DFT results

## magnesium in place of an tungsten atom in amorphous WSi2, average over sites
r2SCAN meta-GGA results
remark: a learned potential made the glass
q_Bader(Mg): 1.61 e
atoms-in-molecules (AIM) volume of Mg: 5.1 Å^3
local moment on the Mg atom: 0 μ_B
nearest-neighbour distance from Mg: 2.58 Å

## alpha-Al2O3, (Si(Al) + Mg(Al)) complex, charge 0, atom: Mg with 6 O at 1.93 to 2.11 Å, part of the defect
r2SCAN meta-GGA results
QTAIM atomic charge of Mg in the ground state: 1.66 e

## TaN (P-62m), Mg migration by the interstitial mechanism
r2SCAN meta-GGA results
Bader atomic charge of magnesium in the transition-state configuration: 1.54 e
transition-state magnesium magnetic moment: 0 μ_B
V_rel (saddle point): 14.0 Å^3
closest Mg-N contact in the saddle-point configuration: 2.03 Å
closest Mg-Ta contact in the saddle-point configuration: 2.30 Å

## single Mg atom on freestanding monolayer 1H-MoTe2 with an O_Te substitutional defect in the upper face, adsorbed from above
r²SCAN+rVV10 results
q_Bader(Mg): 0.91 e
atomic moment of magnesium by Hirshfeld analysis: 0.00 μ_B
net spin moment: 0.0 μ_B
shortest magnesium–oxygen distance: 1.97 Å

## interstitial Mg atom in amorphous SiOC with 9% C and no H, q = +2, average of the lowest-energy sites of the cells
r2SCAN meta-GGA results
remark: the glass is a bond-switching model
q_Bader(Mg): 1.79 e
net spin moment: 0.0 μ_B

## β-Si3N4(0001) termination carrying 6.0 OH + 6.0 NH per nm², Mg atom (bonded to 10 C, and to O of the surface) of intact adsorbed MgCp2, coverage = 0.67/nm2
r²SCAN on r²SCAN+rVV10 geometries results
remark: the surface is metastable, as it has a lower form
Q_Bader of Mg (ground state): 1.68 e
QTAIM charge of Mg in the presence of the core hole, including the hole's charge: 2.15 e
Bader electron gain ΔN of the adsorbate in response to core ionization (overestimates the transferred charge): 0.10

## monoclinic HfO2, (Mg(Hf) + In(Hf)) complex, charge -1, atom: Mg with 7 O at 2.03 to 2.31 Å, part of the defect
r2SCAN meta-GGA results
QTAIM atomic charge of Mg in the ground state: 1.71 e

## hydroxylated MgO(111), with 13.1 bridging OH per nm², surface Mg atom (bonded to 5 O; 1.1 Å below the adsorbate-free surface's top heavy atom) beside intact adsorbed SiH2Cl2, coverage 1.09 per nm²
r²SCAN on r²SCAN+rVV10 geometries results
remark: at best metastable, as a reacted form is lower; a bond of the surface opens
Q_Bader of Mg (ground state): 1.67 e
QTAIM charge of Mg in the presence of the core hole, including the hole's charge: 2.29 e